diamond-cubic Ge (Fd-3m), Mn on Ge's site, at the measured lattice, charge -1, spin 2, about Cs symmetry, nucleus: Ge with 4 Ge at 2.43 to 2.46 Å, 4.01 Å from the atom with the most spin, mean of 2 alike by r²SCAN on HSE06 geometries (remark: the isotropic part lacks core polarization) → isotropic ⁷³Ge hyperfine constant -4.84 MHz, ⁷³Ge dipolar hyperfine constant T (A∥ = a_iso + 2T) -0.17 MHz
zinc-blende SiGe, interstitial W (Wᵢ), an ordered alloy, charge +1, spin 1/2, about C3v symmetry, nucleus: Ge with 4 Si at 2.40 Å, 4.92 Å from the atom with the most spin by HSE (remark: sensitive to the k-mesh; the isotropic part lacks core polarization) → isotropic ⁷³Ge hyperfine constant -23.6 MHz, ⁷³Ge dipolar hyperfine constant T (A∥ = a_iso + 2T) -4.36 MHz